Simulation summary

Within r2SCAN+rVV10, In3PS3 [Pmn21] (at 300 K) is found to have a third-order force as a percentage of the second-order force for classical thermal displacements of 19, a percentage contribution of four-phonon processes to the scattering of heat-carrying phonons of 30 and a Wigner coherence term as a percentage of total κL of 3.
Na₂PdH₄ [I4/mmm, No. 139] (absolute temperature 300 K) was studied in r2SCAN, where its third-order force as a percentage of the second-order force for classical thermal displacements equals 23, its percentage contribution of four-phonon processes to the scattering of heat-carrying phonons equals 14 and its Wigner coherence term as a percentage of total κL equals 6.